DFT results

Within LAK on r²SCAN geometries, an In atom (bonded to 5 O and 1 H; to 6 O without the defect; 2.25 Å from the defect) at an O vacancy holding two H (charge 0; as two H on metals; the missing O was bonded to 2 In and 1 Ga; nearest metals Ga at 1.8 Å, In at 2.3 Å, In at 2.4 Å, Ga at 3.2 Å and Ga at 3.4 Å) in low-density amorphous InGaZnO4 (5.24 g/cm³) (remark: such values missed their lab check, which had only other elements; a learned potential made the glass) is found to have a quadrupole coupling C_Q of ¹¹⁵In of -128 MHz.